Calculated properties

At the WC level, PbU (Pm-3m, No. 221) shows a magnetic moment per atom of 1.6 μB per atom.